DFT results

r²SCAN gives Hf2Ti2CN3 [P4/mmm] an electronic density of states near the Fermi level (within about 0.4 eV) of 0.357 states/eV per atom.
N12 predicts that CoNiCu3 [Cm] has an electronic density of states near the Fermi level (within about 0.4 eV) of 0.828 states/eV per atom, an electron spin polarization in an energy window around E_F of -34.56 % and a max. atomic spin moment m_s of 1.429 Bohr magnetons.